Calculated properties

1. first intermediate in the aqueous cleavage of the Si-O bond of Si(OSiH3)F2-OSiH3 (a cluster model of SiO2) by HO2⁻ (keeping its O-O bond), 3 further explicit waters, etchant at 1 mol/L, associative path; at this point: adduct: B3LYP-D4/C-PCM Si–O distance to the leaving group 1.679 Å
2. (110) bcc W/(111) fcc Cu junction incorporating 3 interfacial O atoms per nm² of contact area, stacking from bottom to top, 14:18 coincidence cell, strain ≤ 1.3%, close-packed rows rotated by 6° from one crystal to the next: RPBE (remark: the same calculation in r2SCAN missed its lab check; an idealized interface) work of separation for the easiest cleavage plane 1.84 J/m^2
3. splitting of adsorbed C2 into 2 adsorbed carbon atoms on the (110) face of CoAl terminated by aluminum and cobalt: r2SCAN+rVV10//rev-vdW-DF2 (remark: the same calculation in rev-vdW-DF2 missed its lab check; the program warned about an electronic state; the saddle has no imaginary mode on a rigid slab; the surface itself rearranges; the slab's lower magnetic state isn't used) E$_{TS}$ − E$_{IS}$, with the adsorbed reactant as initial state 1.17 eV
4. monoclinic zirconium(IV) oxide (#14), antimony substituting for zirconium (Sb$_{\mathrm{Zr}}$), charge 0, spin 1/2, about C1 symmetry, nucleus: Zr with 7 O at 2.05 to 2.28 Å, 3.89 Å from the atom with the most spin: DD-PBE0 on HSE06 geometries (remark: this charge is never the stable one) ⁹¹Zr quadrupole coupling constant C$_Q$ -21.6 MHz, spin-up minus spin-down electron count in the atom's Voronoi cell 0.011 electrons
5. VOBr⁻ formation by electron attachment to gas-phase VOBr$_2$ with loss of a neutral bromine atom: PBE0-D3(BJ)//ωB97X-D3(BJ) (remark: not checked against measurements) 0 K thermochemical threshold energy 1.49 eV
6. gas-phase dissociation TaF5(OMe2) → TaF5 + Me2O: ωB97M-V//ωB97X-D3(BJ) (remark: not checked against measurements) bond dissociation energy D_0 1.15 eV
7. Cl substituting for Si at the coincidence interface of Si-terminated NiSi2(111) with Ti-terminated TiN(111), one solute per 0.88 nm² of interface, lattice-matched at 7:12 surface cells with a 10.9° twist, mismatch strain of -2.8% and -2.8% taken up by TiN: PBEsol (remark: not checked against measurements; an idealized interface, with no sites tried inside the TiN) E$_{seg}$ at the most stable segregation site, relative to a substitutional site in bulk NiSi$_2$ (negative if bound) -1.39 eV
8. Langmuir–Hinshelwood step cyclo[CCHCH(O)CH$_2$CH$_2$CH](a) + O(a) → cyclo[CCCH$_2$CH$_2$CH(O)CH](a) + OH(a) over Ru(0001): optB88-vdW//rev-vdW-DF2 (remark: the same calculation in rev-vdW-DF2 missed its lab check) barrier height from the separately adsorbed reactants 1.52 eV
9. La3MgBi5 (P63/mcm), r2SCAN structure: r²SCAN (remark: without dispersion, so weakly bound layers or chains may lie too far apart) ballistic conductance per unit area across the (0001) plane 0.280 ×10¹⁵ S/m², ballistic conductance per unit area across the (10$\bar{1}$0) plane 0.203 ×10¹⁵ S/m², ballistic conductance per unit area across the (11$\bar{2}$0) plane 0.206 ×10¹⁵ S/m², ballistic conductance per unit area across the (10$\bar{1}$1) plane 0.272 ×10¹⁵ S/m²
10. h-BN (P63/mmc), As on N's site: HSE06 (remark: the host's gap may be too narrow) ε(+1/0) − E$_v$ 0.60 eV, E$_c$ − ε(+1/0) 4.91 eV, ε(0/-1) − E$_v$ 4.98 eV, E$_c$ − ε(0/-1) 0.53 eV
11. SiO2 on Si3N4, mean line of the regular Si atoms inside the amorphous SiO2 in a stack: r2SCAN ΔSCF on HSE06 geometries (remark: one small model of the interface; includes this model's interface dipole) Si 2p peak position (binding energy, amorphous Si$_3$N$_4$ VBM at zero, calibrated to one experimental peak) 102.59 eV
12. free-standing (110) slab of monoclinic (P21/c) HfO$_2$ with 5 cation layers, zero adsorbate coverage: HSE06 on r2SCAN+rVV10 geometries (remark: this method missed its lab check; the k-mesh can miss a band edge) ionisation energy I from bulk E$_v$ at the face with higher E$_{vac}$ 6.91 eV, ionisation potential from the bulk valence band maximum at the lower-vacuum-level face 6.88 eV
13. amorphous Al$_2$O$_3$ film surface with an areal OH density of 7.2/nm², bis(ethylcyclopentadienyl)ruthenium adsorbed on a full inhibitor layer of acetylacetone (enol) (bound by Hacac + OH* → C5H7O2* + H2O; 3.6 per nm²), less one molecule per cell,, surface cell area 1.11 nm²: rev-vdW-DF2//r2SCAN+rVV10 (remark: not checked against measurements; one patch of a glass that a learned potential made; the slab has a lower form) molecular ΔE$_{ads}$ (negative for binding) -0.65 eV
14. CH$_3$Cl* on Al-terminated RuAl(100): optB88-vdW//rev-vdW-DF2 (remark: the same calculation in rev-vdW-DF2 missed its lab check on binding energies) Gibbs adsorption energy within the harmonic approximation at 200 °C and 10 Pa 0.63 eV, Gibbs adsorption energy within the harmonic approximation at 300 °C and 10 Pa 0.83 eV, Gibbs adsorption energy within the harmonic approximation at 400 °C and 10 Pa 1.03 eV
15. 4H-carborundum (#186), hydrogen-boron pair (H$_{\mathrm{i}}$–B$_{\mathrm{C}}$), 4H, q = 0, Cs symmetry: PBEsol at r2SCAN's lattice H-B bond distance at the defect site 1.205 Å
16. gas-phase dissociative ionization e⁻ + Si(iBu)Cl3 → SiCl3⁺ + iBu + 2 e⁻: r2SCAN-D4//ωB97X-D3(BJ) (remark: not checked against measurements) 0 K thermochemical threshold energy 11.50 eV
17. antipolar orthorhombic (Pbca) HfO2 with Co on 9.38% of the cation sites and compensating vacancies on 4.69% of the O sites, stress-free, one quasi-random Hf29Co3O61 cell: LDA (remark: not checked against measurements; a structure wasn't relaxed in its final electronic state) smallest of the three pseudocubic lattice parameters 4.956 Å, intermediate pseudocubic lattice parameter 5.019 Å, largest pseudocubic lattice parameter 5.124 Å
18. gas-phase reaction ReF6 + NH3 → ReF5(NH2) + HF: r2SCAN-D4//PBE0-D3(BJ) (remark: not checked against measurements; spin-orbit coupling is treated only roughly) ΔH(298 K) of reaction -7.8 kJ mol⁻¹
19. free pair of neutral ruthenium and barium atoms, b = 0 trajectory on the lowest electronic state found, as a function of relative translational energy: scalar-relativistic MP2 (remark: not checked against measurements) minimum internuclear distance at a collision energy of 30 eV 1.438 Å, minimum internuclear distance at a collision energy of 100 eV 1.204 Å, minimum internuclear distance at a collision energy of 300 eV 0.974 Å, minimum internuclear distance at a collision energy of 3000 eV 0.519 Å
20. gaseous MoO2F, name: fluorodioxomolybdenum: binary-encounter-Bethe (BEB) theory on Hartree-Fock orbitals with an ωB97M-V threshold (remark: not checked against measurements; Hartree-Fock's electronic state may differ from DFT's) total electron-impact ionization cross section Q$_{ion}$(70 eV) 6.75 Å², total electron-impact ionization cross section Q$_{ion}$(100 eV) 7.10 Å², total electron-impact ionization cross section Q$_{ion}$(200 eV) 6.35 Å², total electron-impact ionization cross section Q$_{ion}$(500 eV) 4.10 Å², total electron-impact ionization cross section Q$_{ion}$(1000 eV) 2.59 Å²
21. amorphous SiO$_2$ film surface with an areal OH density of 4.1/nm², reaction O-H* + Hf(NMe2)4 → O-Hf(NMe2)3* + HNMe2 (Hf(NMe2)4 = tetrakis(dimethylamido)hafnium) at a full inhibitor layer of dichlorodimethylsilane (bound by SiMe2Cl2 + H* → SiC2H6Cl* + HCl; 2.8 per nm²), less one molecule per cell,, 1.45 nm² supercell, gas pressure 10 Pa: transition-state theory on HSE06-D3(BJ)//r2SCAN+rVV10 (remark: not checked against measurements; from a constrained structure, not a true saddle; one patch of a glass that a learned potential made; the slab has a lower form; with estimated vibrations) Arrhenius activation energy for reaction from the adsorbed state (250 °C) 0.23 eV, decadic logarithm of the rate coefficient in s⁻¹ for reaction out of the adsorbed state at 250 °C 7.7, log10 of the rate constant of the reverse reaction in s⁻¹ at 250 °C 2.4, lg of the reactive collision probability at the surface at 250 °C -3.8
22. short-circuited TiC(111)/wz-GaN(0001)/TiC(111) heterostructure with each electrode terminated by its Ti plane, 8-cation-layer monodomain film, abrupt interfaces, NaCl-type TiC strained to match: PBEsol on r2SCAN+rVV10 geometries (remark: the same calculation in r2SCAN+rVV10 missed its lab check; a band edge is near the Fermi level in r2SCAN+rVV10, so carriers may spill into the film; includes any change in the interface's bonding) Φ$_n$(P away from electrode) − Φ$_n$(P toward electrode) -0.80 eV
23. reaction Al(iPr-amd)(CH3)2* → Al(CH3)2* + iPr-amd* on Al-terminated θ-CuAl2(001), iPr-amd: N,N'-diisopropylacetamidinate: harmonic transition-state theory on r2SCAN+rVV10//rev-vdW-DF2 (remark: the same calculation in rev-vdW-DF2 missed its lab check on barriers) log10 k$_{fwd}$ (s⁻¹) at 200 °C 8.2, log10 k$_{fwd}$ (s⁻¹) at 300 °C 9.2, log10 k$_{fwd}$ (s⁻¹) at 400 °C 10.0, lg(k$_{rev}$/s⁻¹) at 300 °C, site-normalised, unit coverages 6.5, common logarithm of the reaction probability per molecule striking the surface from the gas at 300 °C -3.1
24. amorphous Si$_3$N$_4$, surface groups: 4.3 NH$_2$/nm² + 4.3 NH/nm², trichloro(cyclopentadienyl)hafnium adsorbed on a full inhibitor layer of acetic acid (bound by AcOH + NH2* → C2H3O2* + NH3; 4.3 per nm²), less one molecule per cell,, surface cell area 1.16 nm²: ωB97M-V//r2SCAN+rVV10 (remark: not checked against measurements; one patch of a glass that a learned potential made; the slab has a lower form) molecular ΔE$_{ads}$ (negative for binding) -1.71 eV